* asymmetric 33° (-7 7 -2)/(-5 5 -6) boundary in a θ-CuAl<sub>2</sub> bicrystal: LAK + Landauer transport (remark: the same calculation in r2SCAN missed its lab check on pure metals' clean boundaries; may depend on the cell's size) AR 1.47 fΩ m², ⟨R⟩ for electrons impinging from the (-7 7 -2) grain 57.0 %, ⟨R⟩ for electrons impinging from the (-5 5 -6) grain 58.6 %, G/A (Landauer) 0.3943 ×10¹⁵ S/m²
* InGaZnO<sub>4</sub> with an amorphous structure, O atom (bonded to 1 In and 2 Ga; 2.72 Å from the defect) at an O vacancy holding two H (charge +2; as one H on metal and a hydroxyl; the missing O was bonded to 2 In, 1 Ga and 1 Zn; nearest metals Ga at 2.0 Å, In at 2.2 Å, Zn at 2.5 Å, In at 2.5 Å and Zn at 3.2 Å): r²SCAN (remark: such values missed their lab check; a learned potential made the glass) electric quadrupole coupling constant C_Q of the O-17 nucleus 5.30 MHz, η (EFG) 0.23
* SrGaGe (P63/mmc), r2SCAN structure: HSE ballistic conductance per unit area across the (0001) plane 0.309 ×10¹⁵ S/m², ballistic conductance per unit area across the (10-10) plane 0.202 ×10¹⁵ S/m², ballistic conductance per unit area across the (11-20) plane 0.201 ×10¹⁵ S/m², ballistic conductance per unit area across the (10-11) plane 0.211 ×10¹⁵ S/m²
* gas-phase silylation reaction WO<sub>2</sub>Cl<sub>2</sub> + SiH<sub>4</sub> → WO<sub>2</sub>(SiH<sub>3</sub>)Cl + HCl: ωB97M-V//ωB97X-D3(BJ) Eckart tunnelling factor κ at 100 °C for the highest TS 1.3, Eckart tunnelling factor κ at 200 °C for the highest TS 1.2, Eckart tunnelling factor κ at 300 °C for the highest TS 1.1, Eckart tunnelling factor κ at 400 °C for the highest TS 1.1
* amorphous Al<sub>2</sub>O<sub>3</sub> with 7.2 OH per 100 Å² of surface, bis(ethylcyclopentadienyl)ruthenium adsorbed on a full inhibitor layer of ethanol (bound by EtOH + OH* → C2H5O* + H2O; 5.4 per nm²), cell footprint 1.11 nm², gas pressure set to 10 Pa: transition-state theory on optB88-vdW//r2SCAN+rVV10 (remark: not checked against measurements; one patch of a glass that a learned potential made; the slab has a lower form; with estimated vibrations) log10(θ) at adsorption-desorption equilibrium for the intact molecule, 250 °C, reactions ignored -5.6
* H-covered Al0.25Ga0.75N(0001)-2×2 with N adatoms, reaction Mg(C5H5)2(g) + H* → MgC5H5* + C5H6(g) (exchange with a surface group; the molecule's C atom bonds to the surface group's H atom, and the rest of the molecule stays on the surface) at a surface N adatom, 1.04 nm² cell: r2SCAN+rVV10 (remark: not checked against measurements; one random arrangement of the alloy) overall reaction energy, from separated reactants to separated products 0.69 eV, reaction energy ΔE, separated reactants → adsorbed products (before desorption) 0.00 eV, desorption energy of the gaseous product 0.69 eV
* gaseous AlH2(OH), name: dihydrido(hydroxo)aluminium: ωB97X-D3(BJ) centre-to-ligand Al–H distance 1.574 angstrom, R_Al–O 1.699 angstrom, H–Al–H angle 124 degrees, smallest H–Al–O bond angle 116 degrees, largest angle subtended at Al by H and O 120 degrees
* Ba<sub>3</sub>Sn<sub>2</sub>O<sub>7</sub> member of the Ruddlesden-Popper homologous series, relaxed to zero stress, I4/mmm symmetry: r2SCAN+rVV10 (remark: not checked against measurements) ECN of Sn 6, max. Sn displacement from ideal site 0.01 angstrom, max. O displacement from ideal site 0.02 angstrom
* SiH3(NMe2) adsorbed on fluorinated bixbyite Y2O3(111), with 3.1 bridging F per nm², molecular adsorbate, areal density 0.52 nm⁻²: r2SCAN+rVV10 (remark: not checked against measurements) E<sub>ads</sub> (negative for stable adsorption) -1.48 eV
* the gas-phase reaction HfCl3(Me-amd) → HfCl3 + Me-amd, Me-amd: N,N'-dimethylacetamidinato: a collision-limit estimate on CCSD(T)//PBE0-D3(BJ) (remark: not checked against measurements; the program warned about an electronic state) log10 of the upper limit to the high-pressure-limit rate constant (s⁻¹) at 200 °C -38.4, log10 of the upper limit to the high-pressure-limit rate constant (s⁻¹) at 300 °C -28.4, log10 of the upper limit to the high-pressure-limit rate constant (s⁻¹) at 400 °C -21.4
* cyclo-CH<sub>2</sub>CH<sub>2</sub>CH<sub>2</sub>CH<sub>2</sub>CH_ads at the Al/Ir-terminated IrAl(110) surface: r2SCAN+rVV10//rev-vdW-DF2 (remark: the same calculation in rev-vdW-DF2 missed its lab check) ΔE<sub>f</sub> [CH<sub>4</sub>(g)/H<sub>2</sub>(g) reference] 4.00 eV
* Ir_4/m-HfO<sub>2</sub>(-111) (clean surface), lowest-lying isomer found, unreacted with the support: GGA-PBEsol (remark: the same calculation in r2SCAN+rVV10 missed its lab check; rests on an intact structure that is metastable against reacting with the surface) −E<sub>form</sub> per atom of the adsorbed cluster, relative to isolated adatoms (positive = stable) 2.15 eV, dissociation energy for loss of one atom as an isolated adatom 2.91 eV, dissociation energy into adsorbed 2-atom and 2-atom clusters 3.28 eV
* cyclo-CH<sub>2</sub>CH<sub>2</sub>CH<sub>2</sub>CHCH_ads at the Ni/Si-terminated NiSi(111) surface: detailed balance with unit sticking on optB88-vdW//rev-vdW-DF2 (remark: the same calculation in rev-vdW-DF2 missed its lab check on binding energies) lg(k<sub>des</sub>/s⁻¹) at T = 200 °C 0.3, lg(k<sub>des</sub>/s⁻¹) at T = 300 °C 3.4, lg(k<sub>des</sub>/s⁻¹) at T = 400 °C 5.5
* bare Co(0001), ordered monolayer of the phosphonic acid C6H7O3P (R-PO(OH)2 → RPO3* + H2, R = phenyl), 3.17 molecules per nm², 1 per cell: optB88-vdW on rev-vdW-DF2 geometries (remark: not checked against measurements) average reaction energy per adsorbate (uncoated surface and gas as reference, negative = favourable) -1.73 eV
* tetragonal P42/nmc Hf<sub>0.5</sub>Zr<sub>0.5</sub>O<sub>2</sub> with Ga substituting 6.25% of the cation sites and charge-compensating vacancies on 1.56% of the O sites, film constrained in plane to the (111) net of the polar phase, biaxially strained by -3%, own lowest-energy orientation, alloy modeled by one Hf<sub>15</sub>Zr<sub>15</sub>Ga<sub>2</sub>O<sub>63</sub> SQS: DFT-LDA (remark: not checked against measurements; the tetragonal cell is distorted, and is tetragonal only on average) mean optical dielectric constant 5.17
* gas-phase reaction NbF4(NCO) → NbF4 + NCO: PBE0-D3(BJ) (remark: not checked against measurements) BDE at 298 K 371.0 kJ/mol, ΔrS(298 K, 1 bar) 167 J/(mol K)
* vacancy of Sn beside a vacancy of S in free-standing monolayer 1T-SnS2: r2SCAN+rVV10 (remark: a further charge may be stable) favoured charge state q for E<sub>F</sub> in the middle of the gap 0.00 e
* intermediate of the gas-phase silylation WH2Cp2 + SiH4 → WH2(SiH3)Cp + CpH, singlet, of the bonds the reaction breaks or makes it has only W-C (old) and W-Si (new): ωB97X-D3(BJ) S − S(separated reactants) at 298 K and 1 bar -129.4 J/(mol K), bond length d_W–H of the additional bond between the two reacting species 1.69 angstrom, bond order (Mayer) of the additional W···H bonding interaction between the reactants 0.87, H–Si bond length for the shorter additional bond between the two reactants 2.00 angstrom, Mayer bond order of the shorter additional H-Si bond between the two reactants 0.23, H–Si bond length for the longer additional bond between the two reactants 2.10 angstrom
* diffusion of the Si self-interstitial along the coincidence interface of Si-terminated CoSi2(111) with N-terminated wurtzite AlN(000-1), commensurate 9:13 interface supercell, rotated 13.9°, AlN strained 0.7%/0.7%: r²SCAN (remark: this method missed its lab check; an idealized interface) activation energy for migration along [-101] 1.47 eV, activation energy for migration along [1-21] 1.47 eV
* Al<sub>3</sub>Cu<sub>2</sub> (#164), off-center N on Cu's site: PBEsol + defect scattering theory (remark: not checked against measurements) Δρ<sub>0</sub>,avg/c in the dilute limit 27.8 μΩ cm per at.%
* N on O's site in amorphous In-Ga oxide (In:Ga = 1:2), at an O site originally bonded to Ga at 1.94 Å, Ga at 1.97 Å, In at 2.19 Å: HSE (remark: a learned potential made the glass; not checked against measurements, and a related check on crystals missed; a single hole may be bound too weakly; one site in one model) trap depth E<sub>c</sub> − E<sub>t</sub> (0/+1) 1.18 eV, trap depth E<sub>c</sub> − E<sub>t</sub> (-1/0) 0.78 eV, trap level E<sub>t</sub> − E<sub>v</sub> (0/+1) 1.78 eV, trap level E<sub>t</sub> − E<sub>v</sub> (-1/0) 2.18 eV
* TiSi (#62), interstitial Si: r²SCAN (remark: this method missed its lab check on diffusion in compounds) E<sub>m</sub> (∥ a) 0.73 eV, diffusion activation energy Q along the a axis, defect formation plus migration, stoichiometric composition at 300 °C 5.11 eV, activation energy for migration along [010] 1.57 eV, E<sub>f</sub> + E<sub>m</sub> for diffusion along [010], stoichiometric crystal at 300 °C 5.94 eV, migration barrier along c 1.57 eV, activation enthalpy for diffusion parallel to c, ΔH<sub>f</sub> + ΔH<sub>m</sub>, at stoichiometry and 300 °C 5.94 eV
* amorphous ternary oxide containing indium and gallium in a mole ratio of 3 to 1, O atom (bonded to 2 In and 1 Ga at 1.84 to 2.38 Å), undefected host, quenched structure no. 1: r2SCAN with semicore states (remark: such values missed their lab check; a learned potential made the glass) electric quadrupole coupling constant C_Q of the O-17 nucleus 5.22 MHz
* the gas-phase abstraction Ir(MeCp)(chd) + O → Ir(cyclo[C(CH2)CHCHCHCH])(chd) + OH, chd: 1,3-cyclohexadiene: ωB97X-D3(BJ) ΔS‡ for the triplet channel referenced to the isolated reactants (T = 298 K, p = 1 bar) -118.9 J/(mol K), ZPE(TS) − ZPE(separated reactants) for the triplet channel -13.7 kJ/mol
* molybdenite (MoS<sub>2</sub>) (#194), Mg interstitial: r2SCAN+rVV10 with HSE06 band edges (remark: a lower state may be missing; may be too deep; a charge may not be stable; only probably shallow) trap level E<sub>t</sub> − E<sub>v</sub> (0/+1) 1.39 eV, trap depth E<sub>c</sub> − E<sub>t</sub> (0/+1) 0.09 eV
* H<sub>2</sub>O on mono-Cl-terminated Si(100)-(2×1), both dimer atoms carrying one Cl each, molecular adsorbate, areal density 0.85 nm⁻²: HSE06-D3//r2SCAN+rVV10 (remark: not checked against measurements) E<sub>ads</sub> (negative for stable adsorption) -0.32 eV
* atomic O surface species on the Al-terminated (100) face of RuAl: optB88-vdW//rev-vdW-DF2 (remark: the same calculation in rev-vdW-DF2 missed its lab check) ΔE<sub>f</sub> [H<sub>2</sub>O(g)/H<sub>2</sub>(g) reference] -1.30 eV
* near-interface Si dangling bond (Ge, O and Si back bonds) with extra H in HfO<sub>2</sub>/SiO<sub>2</sub>/Si<sub>0.75</sub>Ge<sub>0.25</sub>(001) (Si<sub>0.75</sub>Ge<sub>0.25</sub> strained to Si), d = 0.6 Å into Si<sub>0.75</sub>Ge<sub>0.25</sub>, measured from interface 1 (SiO<sub>2</sub> on the upper (001) face of Si<sub>0.75</sub>Ge<sub>0.25</sub>): r²SCAN (remark: one site in one model; a lower structure may be missing; the same calculation in HSE06 missed its lab check) binding energy (positive if bound) relative to interstitial H 6.6 Å into the Si0.75Ge0.25 (Fermi level at the VBM of Si0.75Ge0.25) 2.45 eV, binding energy (positive if bound) relative to interstitial H 6.6 Å into the Si0.75Ge0.25 (Fermi level at mid-gap of Si0.75Ge0.25) 2.73 eV, binding energy (positive if bound) relative to interstitial H 6.6 Å into the Si0.75Ge0.25 (Fermi level at the CBM of Si0.75Ge0.25) 2.47 eV
* 1T-PtSe<sub>2</sub> (monolayer, free-standing), defect: V_Pt: r2SCAN+rVV10 (remark: depends on the cell's size; not checked against measurements) formation energy of the neutral defect relative to bulk fcc Pt 3.50 eV, energy of formation when neutral, platinum-rich environment 3.50 eV, energy of formation when neutral, selenium-rich environment 2.44 eV
* dissociative electron attachment to gas-phase NbF<sub>5</sub> yielding F⁻ and NbF<sub>4</sub>: r2SCAN-D4//ωB97X-D3(BJ) (remark: not checked against measurements) thermodynamic energy threshold E<sub>thr</sub> at 0 K 2.23 eV
* neutral complex [Zn(C<sub>2</sub>H<sub>2</sub>O<sub>2</sub>S)(H<sub>2</sub>O)<sub>4</sub>] in water, octahedral, singlet, ligand bound by 1 carboxyl O and 1 thiol S; ligand, in any protonation state: thioglycolate: B3LYP-D4/C-PCM with 12 explicit outer waters mean Zn–O_carboxyl distance 2.105 angstrom, mean bond length from Zn to the ligand's thiol S 2.409 Å, average Zn–OH₂ bond length 2.193 angstrom, count of donated hydrogen bonds to outer-sphere water 8, number of hydrogen bonds donated to the solute by outer-shell water molecules 7
* Cl substituting for Al at the Σ3 (111)[1-10] symmetric tilt grain boundary in CsCl-type NiAl, substituting for Al 1.8 Å from the boundary plane, one solute atom per 0.57 nm²: r²SCAN (remark: not checked against measurements) solute binding energy relative to a substitutional site in bulk NiAl, negative if bound -1.01 eV